DFT results

[SevenNet-0 (machine-learned potential)] Co2Cu (P-3m1): compression modulus = 166 GPa